Relaxed structures from a DFT study of the gas-phase ligand exchange WBr5 + AlI3 → WBr4I + AlBrI2

They can include metastable forms and fragments. Learned potentials proposed many of the starting structures.

The products' complex (1 Al, 5 Br, 3 I and 1 W atoms, doublet), relaxed in ωB97X-D3(BJ):
10
pbc="F F F"
W 1.08 -0.907 0.26
Br 1.817 0.016 -1.829
Br 0.462 1.625 0.805
Br -0.277 -1.363 2.186
Br -1.289 -0.981 -1.002
Br 1.456 -3.193 -0.328
Al -1.581 1.3 -0.389
I -1.53 2.678 -2.407
I 3.299 -0.634 1.511
I -3.437 1.459 1.193

An intermediate (1 Al, 5 Br, 3 I and 1 W atoms, doublet), relaxed in ωB97X-D3(BJ):
10
pbc="F F F"
W -1.451 0.084 0.206
Br -3.237 -1.157 -0.801
Br 0.278 -1.325 -1.258
Br -1.22 1.681 -1.571
Br -2.9 1.41 1.569
Br -0.924 -1.551 1.884
Al 2.102 -0.123 -0.3
I 3.146 1.225 -2.053
I 0.778 1.432 1.276
I 3.429 -1.675 1.047

An intermediate (1 Al, 5 Br, 3 I and 1 W atoms, doublet), relaxed in ωB97X-D3(BJ):
10
pbc="F F F"
W -0.546 -1.133 -0.757
Br 0.013 -3.445 -0.995
Br 0.947 -0.321 -2.453
Br -1.054 1.463 -0.408
Br -2.476 -1.265 -2.173
Br -1.735 -1.356 1.315
Al 0.794 1.645 1.09
I -0.068 2.021 3.347
I 2.442 3.162 0.109
I 1.682 -0.771 0.925
